Calculated properties

When Cl_i in the interfacial region of Si4O5N2 on Si(001) (depth 0.1 Å into Si measured from interface 2, 1 Si neighbours bonded at charge +1, 1 Si at charge -1, Fermi energy at the Si VBM, Cl2-molecule reference) is calculated with hybrid DFT (HSE06) (remark: one site in one model; includes a wider rearrangement of the stack; not checked against measurements), the E_f (q = +1) is -0.40 eV.
We ran hybrid DFT (HSE06) on osmium incorporated on the magnesium sublattice in magnesium oxide (MgO) (Fm-3m, No. 225) (charge +3, spin 3/2, about Oh symmetry, nucleus: O with 6 Mg at 2.08 to 2.14 Å, 3.6 Å from the atom with the most spin, mean of 8 alike) and found that its Fermi contact hyperfine coupling a_iso of ¹⁷O is -0.40 MHz, its ¹⁷O dipolar hyperfine coupling T (A∥ = a_iso + 2T) is -0.24 MHz, its electric quadrupole interaction constant eQV_zz/h of O-17 is -0.07 MHz, its Voronoi atomic spin population ρ is 0.003 electrons and its net p-electron spin within the atom's projector augmented-wave sphere is 0.003 electrons.
When the band of the Al-N stretch of NH2 bonded to Al and Mo (mixed with the wag of NH2 bonded to Al; 2 modes per cell) at the reacting site after the step N-H* + MoO2Cl2 → N-MoO2Cl* + HCl on AlN(10-10), with one NH2 on each top Al and one H on each top N (0.9 nm² cell) is calculated with rev-vdW-DF2 (remark: the product may have lower forms), the average length of the bonds undergoing the stretching vibration is 1.915 Å.
When thermal ALD of CoAl on Al/Co-terminated CoAl(110) from Co(EtCp)2, then Al(CH3)2Cl, then H2 (doses: 10 Pa for 2 s then 100 Pa for 10 s then 100 Pa for 10 s, with 5 s purges) is calculated with a mean-field microkinetic model on optB88-vdW//rev-vdW-DF2 (worse than guessing on published processes) (remark: this model missed its lab check; the model has no sink for the precursor's carbon, so any that stays limits growth; no growth of CoAl, with solid C favoured; that may be false, as this functional puts deposition too far uphill), the net Al atom uptake per ALD cycle at 400 °C is 0.00 atoms/nm² and the net Co atom uptake per ALD cycle at 400 °C is 0.00 atoms/nm².
When a Si dangling bond (backed by three Si) with added S near the interface of SiO2 on Si0.75Ge0.25(001) strained to Si (at a depth of 0.8 Å in the Si0.75Ge0.25 from interface 2) is calculated with TASK (remark: one site in one model; a lower structure may be missing; the passivant also bonds to other atoms; the defect moves or rebonds away from this site; its depth differs with its charge; the same calculation in HSE06 missed its lab check), the ε(+1/-1) − E_VBM, Si0.75Ge0.25 is 0.48 eV.
When germanium incorporated on the aluminum sublattice complexed with the oxygen self-interstitial in sapphire (Al2O3) (global-minimum configuration found for each charge state) is calculated with DFT (r2SCAN) (remark: the pair may not be bound; not checked against measurements), the transition level ε(+1/−1) measured from the VBM is 2.88 eV, the rate of change with pressure of ET − EV for the (+1/-1) level is 3 meV/GPa and the pressure coefficient of the depth of the (+1/-1) charge transition level below the conduction band edge is 47 meV/GPa.
When the reaction Rh(acac)3* + O* → Rh(acac)2* + CH3C(O)2CHC(CH3)O* on Rh(211) (acac: acetylacetonate) is calculated with optB88-vdW//rev-vdW-DF2 (remark: this method puts whole depositions too far uphill), the energy change of the surface reaction, each species adsorbed on its own is -1.15 eV.
We ran DFT-PBEsol on the band of the Ru-C stretch of CH bonded to two C and Ru (the lower in wavenumber of 2 such; one mode per cell) at the reacting site before the step O-H* + O-Ru(EtCp)* → (O)2Ru* + EtCpH (earlier: Ru(EtCp)(dmpd) binds at O-H and loses dmpd as Hdmpd; dmpd = 2,4-dimethylpentadienyl) on a-SiO2 terminated by OH at an areal density of 4.1 nm⁻² (cell area 1.5 nm²) (remark: such values missed their lab check in r2SCAN+rVV10; one small patch, and a learned potential made the glass) and found that its harmonic vibrational wavenumber ν̃ is 441 cm-1.
When an O atom (bonded to 2 In and 1 Ga; 3.65 Å from the defect) at an O vacancy (charge 0; the missing O was bonded to 2 In and 1 Ga; nearest metals In at 1.9 Å, In at 2.1 Å, Ga at 2.2 Å, In at 3.6 Å and In at 3.6 Å) in indium gallium oxide (amorphous, 2 In per 1 Ga) is calculated with LAK on r2SCAN geometries (remark: such values missed their lab check; a learned potential made the glass; it may ionize in a larger cell), the ¹⁷O C_Q is 4.11 MHz.
When an O atom (bonded to 2 In and 2 Zn; 2.95 Å from the defect) at an O vacancy (charge +2; the missing O was bonded to 2 In and 2 Zn; nearest metals Zn at 2.0 Å, In at 2.4 Å, Zn at 2.6 Å, In at 2.9 Å and Zn at 3.3 Å) in indium zinc oxide (amorphous, 1 In per 5 Zn) is calculated with DFT (r2SCAN) (remark: such values missed their lab check; a learned potential made the glass), the ¹⁷O C_Q is 1.97 MHz and the electric field gradient asymmetry parameter is 0.89.
When an ordered monolayer of the phosphonic acid C6H7O3P (R-PO(OH)2 → RPO3H* + H*, R = phenyl, H* on a surface anion) on clean rutile SnO2(110) is calculated with BEEF-vdW on rev-vdW-DF2 geometries (remark: this kind of calculation missed its lab check; sensitive to the slab's thickness; at one density or more, not every molecule is bonded to the surface; at one density or more, protons moved, so the layer isn't quite the equation's product; at one density or more, a proton has passed between the heads, so the equation gives their average form), the packing density with the lowest energy per molecule among 2.33, 3.11 and 4.66 is 2.33 molecules/nm².
When an O atom (of a hydroxyl; neighbours Zn at 1.92 Å (which has 3 O), Zn at 1.96 Å (4 O), Zn at 2.38 Å (6 O); H at 0.977 Å; 0.98 Å from the defect) at interstitial H (charge -1; as a hydroxyl; nearest metals Zn at 2.4 Å, Zn at 2.5 Å, Ga at 2.6 Å, Ga at 2.7 Å and Zn at 2.7 Å) in gallium zinc oxide (amorphous, 1 Ga per 1 Zn) is calculated with LAK on r2SCAN geometries (remark: such values missed their lab check; a learned potential made the glass; metals trap two of the electrons; includes a lasting rearrangement of the glass), the ¹⁷O C_Q is -5.32 MHz and the electric field gradient asymmetry parameter is 0.35.
When an O atom (bonded to 4 In at 2.17 to 2.25 Å) in indium gallium oxide (amorphous, 3 In per 1 Ga) (quenched sample no. 7, free of defects) is calculated with r2SCAN with semicore states (remark: such values missed their lab check; a learned potential made the glass; the sign means little, as η is near 1), the ¹⁷O C_Q is 1.45 MHz.
We ran LAK on r2SCAN geometries on an O atom (bonded to 1 In, 1 Ga and 1 Zn; 2.59 Å from the defect) at interstitial H (charge -1; as H on metal; nearest metals In at 1.8 Å, In at 2.1 Å, Zn at 2.2 Å, Zn at 2.4 Å and Zn at 3.2 Å) in non-crystalline In–Ga–Zn oxide with [In]:[Ga]:[Zn] = 1:1:4 (remark: such values missed their lab check; a learned potential made the glass; usually not the lowest form at this charge) and found that its ¹⁷O C_Q is 3.50 MHz.
When a free-standing 1.05 nm diameter [110] nanowire of PtAl2 intermetallic (Fm-3m, No. 225) (21 atoms per unit cell, composition Al14Pt7) is calculated with RPBE on rescaled r2SCAN geometries (remark: partly reconstructed from the ideal cut), the DOS at EF is 0.481 states/(eV atom).
We ran hybrid DFT (HSE06) on magnesium incorporated on the silicon sublattice complexed with sulfur incorporated on the carbon sublattice in 4H-SiC (P6_3mc, No. 186) (4H polytype, charge +1, spin 1/2, on the quasi-cubic site of C and the quasi-cubic site of Si, about C1 symmetry, nucleus: Mg with 4 C at 2.02 to 2.57 Å and 1 S at 2.36 Å, part of the defect, 2.1 Å from the atom with the most spin) (remark: rough, as it's sensitive to the k-mesh; the isotropic part lacks core polarization) and found that its A_iso(²⁵Mg) is 7.09 MHz and its anisotropic ²⁵Mg hyperfine coupling constant b (A∥ = a + 2b) is -3.88 MHz.
We ran HSE06-D3(BJ)//r2SCAN+rVV10 on the etch reaction SrF2(s) + HBr(g) → SrFBr(g) + HF(g) of bulk SrF2 (Fm-3m) (remark: only r2SCAN+rVV10 has a lab check's verdict) and found that its net reaction energy per atom removed is 4.05 eV.
When cubic BN (F-43m) with Sn at 3.12% of the B positions and a dopant density of 2.7 × 10²¹ /cm³ (neutral dopants arranged periodically, fixed undoped r2SCAN cell, without spin-orbit interaction) is calculated with LAK on r2SCAN geometries (remark: not checked against measurements), the EF − EC (rigid-band approximation, undoped host at the same electron concentration) is 0.721 eV and the rigid-band DOS at EF of the host at the same n-type carrier concentration is 6e+21 per eV per cm³.
We ran LAK on interstitial B in a stack of amorphous Al2O3 between Ru(0001) electrodes (1.5 Å from the electrode's outer plane at interface 1, 10.5×10¹³ per cm²) (remark: one site in one model; not checked against measurements) and found that its formation energy at the electrode's Fermi level (against α-rhombohedral B) is -0.67 eV.
We ran LAK on r2SCAN geometries on an O atom (bonded to 1 Ga and 2 Zn; to 1 Ga and 3 Zn without the defect; 3.68 Å from the defect) at interstitial H (charge +1; as a hydroxyl; nearest metals Zn at 2.6 Å, Zn at 2.6 Å, Zn at 2.7 Å, Zn at 3.1 Å and Ga at 3.4 Å) in amorphous Ga-Zn oxide (Ga:Zn = 1:5) (remark: such values missed their lab check; a learned potential made the glass; includes a lasting rearrangement of the glass; the sign means little, as η is near 1) and found that its ¹⁷O C_Q is -3.69 MHz.
We ran rev-vdW-DF2 on the reaction Pt(Cp)* + H* → Pt* + CpH* on Pt(111) (remark: this method missed its lab check; the saddle is only one stage's, and another may be higher; DFT didn't follow the whole path) and found that its transition-state energy relative to the separately adsorbed reactants is 1.15 eV.
We ran r2SCAN+rVV10 on Nb_4 on clean monoclinic HfO2(-111) (not reacted with the substrate) (remark: this method missed its lab check) and found that its energy of the heaped or upright form relative to the flat-lying form is 0.41 eV.
When [GeCl(OH)(H2O)] (solvent: water) (S = 0 state in trigonal-pyramidal geometry) is calculated with B3LYP-D4/C-PCM with 12 explicit outer waters, the av. Ge–Cl bond distance is 2.354 Å, the mean bond length ⟨Ge–OH⟩ is 1.878 Å, the mean Ge–O(water) bond distance is 2.104 Å, the H-bond count with outer waters (solute as donor) is 3 and the nHB accepted from outer-shell waters is 3.
We ran DFT (r2SCAN) on an O atom (bonded to 2 In and 1 Ga; 3.47 Å from the defect) at an O vacancy holding one H (charge +1; as H on metal; the missing O was bonded to 1 In, 1 Ga and 1 Zn; nearest metals Ga at 1.7 Å, In at 2.3 Å, Zn at 2.4 Å, In at 3.3 Å and Zn at 3.3 Å) in amorphous In-Ga-Zn oxide (In:Ga:Zn = 2:1:2) (remark: not checked against measurements; a learned potential made the glass; without the cell's charged background, about 0.2 eV higher per unit of positive charge; with the core hole its sign may differ) and found that its initial-state contribution to the O 1s binding energy shift from the average over O atoms in the defect-free film is 0.57 eV and its initial-state O 1s core-level shift (CLS) from the same atom's binding energy in the pristine structure is 0.23 eV.